Computed values

Formula; System; Method; Remark; Result
a-SiO2 (4.1 OH/nm²); "reaction [C5H9O2]* + HfCl4 → Cl* + [C5H9O2]HfCl3 at a full inhibitor layer of pivalic acid (bound by tBuCOOH + OH* → C5H9O2* + H2O; 2.8 per nm²), less one molecule per cell,, 1.45 nm² periodic slab model"; r2SCAN+rVV10; "one patch of a glass that a learned potential made; the slab has a lower form"; "atoms-in-molecules (AIM) charge of the reacting Si atom at the transition state 3.32 e; atoms-in-molecules (AIM) charge of the reacting O atom at the transition state -1.37 e; atoms-in-molecules (AIM) charge of the reacting Hf atom at the transition state 2.53 e; atoms-in-molecules (AIM) charge of the reacting Cl atom at the transition state -0.67 e"
β-Si3N4(0001) with 6.0 NH2 and 6.0 NH per nm²; etch step (*N)2(*NH)Si(SH) + H2O(g) → (*N)2Si(OH)(SH)···*NH2 (H2O adding across the Si-N back bond (to *NH)), 1.50 nm² cell; r2SCAN+rVV10; charges from the smooth valence density; "Bader effective charge of the reacting Si atom at the reaction's saddle point 3.00 e; Bader effective charge of the reacting N atom at the reaction's saddle point -1.94 e; Bader effective charge of the reacting O atom at the reaction's saddle point -1.43 e; Bader effective charge of the reacting H atom at the reaction's saddle point 0.58 e"